At the PBEsol level, the band of the Ge-H stretch of GeH2 bonded to two Si (the higher in wavenumber of 2 such; one mode per cell) at the reacting site before the step Cl* + H* → HCl(g) (with one atom from each of two neighbouring top atoms that aren't dimerised (SiH-Cl and GeH-H); each site atom also has an outer H) on otherwise H-terminated Si(001)-2×1 (A$_{cell}$ = 2.4 nm²) shows a harmonic wavenumber of 2074 cm-1.
At the PBEsol level, the band of the C-C stretch of CH bonded to two C and Hf (mixed with the skeletal bend at HfH bonded to five C, N and O; the lower in wavenumber of 2 such; one mode per cell) at the reacting site after the step O-Hf(C5H5)(NMe2)2* → O-HfH(C5H5)(NMe2)* + MeN=CH2 (earlier: HfCp(NMe2)3 binds at O-H and loses NMe2 as HNMe2) on α-cristobalite SiO$_2$(101) slab bearing 4.9 single silanols (≡Si-OH) per square nanometer of surface (A$_{cell}$ = 1.6 nm²) (remark: such values missed their lab check in r2SCAN+rVV10; the product may have lower forms) shows a harmonic wavenumber of 1135 cm-1.